Calculated properties

Q: What does MACE-MPA-0 (machine-learned potential) give for GaIn₃P₄ [Amm2] (+1.12% shear deformation between [100] and [010]) (remark: without LO-TO splitting)?
A: The highest phonon wavenumber at q = 0 (without LO–TO splitting) is 333 cm⁻¹.